Simulation summary

- MnNi4 in I4/m: r2SCAN E_form -0.1 eV/atom
- ZnAg₃Cl₆ in Cmc2₁: r2SCAN E_form -0.8 eV/atom
- ordered CuGa₁.₅Al₀.₅ in P4̄m2: r2SCAN E_form -0.1 eV/atom
- PdAu6In in Amm2: r2SCAN E_form -0.1 eV/atom
- C₁₈H₁₃BrN₂O in P1̄: r2SCAN+rVV10 E_form 0.0 eV/atom
- Tl2Ag2SnTe4 in Fmm2: r2SCAN+rVV10 E_form -0.2 eV/atom
- AuPd₂Mg₃Y₃ in P6̄2m: r2SCAN E_form -0.7 eV/atom
- UPb₂K₃Se₆ in C2/m: r2SCAN+rVV10 E_form -1.3 eV/atom
- Sn₂UTl₃S₆ in C2/m: r2SCAN+rVV10 E_form -0.8 eV/atom
- GaMnTaC in P6₃mc: r2SCAN E_form -0.3 eV/atom
- Al₃RhV₁₂ in Pmmm: r2SCAN E_form -0.2 eV/atom
- C₁₃H₇Cl₂F₄Hg₂NO₂ in P2₁: r2SCAN+rVV10 E_form -0.3 eV/atom
- InGeF5 in C2/m: r2SCAN+rVV10 E_form -2.4 eV/atom
- WNi14Zn in P4/mmm: r2SCAN E_form 0.0 eV/atom
- Rh2AgSi in P4/mmm: r2SCAN E_form -0.5 eV/atom
- SnGaTe in R3̄m: r2SCAN+rVV10 E_form -0.2 eV/atom
- YBiPdSe3 in Cmcm: r2SCAN+rVV10 E_form -1.1 eV/atom
- Fe₆Ge₂C in P4/mmm: r2SCAN E_form 0.1 eV/atom
- K3ReO4 in I-42m: r2SCAN E_form -1.8 eV/atom
- Pd₇Ca₃Ge₄ in C2/m: r2SCAN E_form -0.7 eV/atom
- TcCuCl₆ in C2/m: r2SCAN+rVV10 E_form -0.9 eV/atom
- Mo3SCl7 in Cm: r2SCAN+U+rVV10 E_form -1.2 eV/atom
- UAc₂TlS₆ in R3: r2SCAN+rVV10 E_form -1.8 eV/atom
- NpCe₃Ca₂N₆ in C2/m: r2SCAN E_form -1.6 eV/atom